DFT results

Within AM05, SnPb₂Te₄ (Ama2) is found to have a formation energy per atom of -0.22 eV atom⁻¹.

Within DFT (PBE), CaSnTi2O6 (Amm2) is found to have a formation energy per atom of -2.75 eV atom⁻¹.

Within DFT-LDA, ScInAlN3 (I4mm) (remark: doubtful: it includes the strain energy of another functional's geometry) is found to have a formation energy per atom of -1.36 eV atom⁻¹.

Cd₃Se₃O₁₀ (P2₁) was studied in DFT (PBEsol), where its formation energy per atom equals -1.01 eV atom⁻¹.

Within SevenNet-l3i5 (machine-learned potential), IrRu2NiGe2 (P-4m2) is found to have a formation energy per atom of -0.15 eV atom⁻¹.

Within DFT (PBEsol), ZnCdMg₆O₈ (Cmmm) (remark: doubtful: it includes the strain energy of another functional's geometry) is found to have a formation energy per atom of -2.34 eV atom⁻¹.

As₂PI (P3m1) was studied in PBE+D3(BJ), where its formation energy per atom equals 0.00 eV atom⁻¹.

Al₃MgB₈ (Fmmm) was studied in DFT (PBEsol), where its formation energy per atom equals -0.12 eV atom⁻¹.

Experimentally, W2N (Fm-3m) has a formation enthalpy of -71.13 kJ/mol (298 K). Within PET-OMAD-S (machine-learned potential), W₂N (R-3m) is found to have a formation energy per atom of -0.29 eV atom⁻¹.

Within r2SCAN meta-GGA, Be₃CaO₄ (P-62c) is found to have a formation energy per atom of -2.96 eV atom⁻¹.

Measurements on SnO2 (P42/mnm) find a formation enthalpy of -577.6 kJ/mol (tetragonal, 298.15 K). Within PBE+D2, rutile SnO₂ (remark: doubtful: it includes the strain energy of another functional's geometry) is found to have a formation energy per atom of -1.79 eV atom⁻¹.

Within r2SCAN meta-GGA, BiP (P-6m2) is found to have a formation energy per atom of 0.32 eV atom⁻¹.